DFT results

## Sr$_{2}$MnSnO$_{6}$ (I4/m)
HSE06 results
remark: doubtful
directional harmonic mean hole mass ⟨1/m$_{h}$*⟩⁻¹: 1.480 mₑ